PBEsol gives HfFe5 [F-43m] (at 5 GPa) a DOS within ~0.2 eV of E_F of 0.948 states/eV per atom, a spin polarization around the Fermi energy of -23.91 % and a largest local magnetic moment (spin contribution) of 2.781 Bohr magnetons.

PBEsol+D3(BJ)+SOC predicts that Ba2SrAg [No. 99] (on the lattice of Ba2SrZn) has a DOS within ~0.2 eV of E_F of 0.992 states/eV per atom and a Fermi-surface average of v_F of 3.047 10⁵ m/s.

rev-vdW-DF2 gives BaCu2As2 [No. 123] a DOS within ~0.2 eV of E_F of 0.421 states/eV per atom.

WC gives YLaAl2Si2 [No. 164] (on the lattice of CaLaAl2Si2) a DOS within ~0.2 eV of E_F of 0.277 states/eV per atom.

r2SCAN+D4 gives ZnCdO2 [No. 123] a DOS within ~0.2 eV of E_F of 0.052 states/eV per atom.

HSE06 gives TaNi2Si2 [No. 139] a DOS within ~0.2 eV of E_F of 0.261 states/eV per atom, a polycrystalline shear modulus in the Voigt-Reuss-Hill approximation of 93.49 GPa, a Young's modulus (Voigt–Reuss–Hill average) of 245.7 GPa, an elastic constant C11 of 299.9 GPa, an elastic constant C12 of 178.7 GPa and an elastic constant C13 of 171.8 GPa.

OFR2 predicts that Ta2WCB2 [No. 38] has a DOS within ~0.2 eV of E_F of 0.536 states/eV per atom.

WC gives Zr2TiAuN [No. 123] a DOS within ~0.2 eV of E_F of 0.690 states/eV per atom, a spin polarization around the Fermi energy of 8.42 % and a largest local magnetic moment (spin contribution) of 0.299 Bohr magnetons.